DFT results

HgPBr (Cm, no. 8) | PBE+D3(BJ) | shortest Hg–neighbor distance in the first coordination shell 2.545 Å | largest Hg–ligand distance in the first coordination shell 2.552 Å
edgarbaileyite (Hg6Si2O7) | PBEsol | shortest Hg–neighbor distance in the first coordination shell 2.149 Å | largest Hg–ligand distance in the first coordination shell 2.158 Å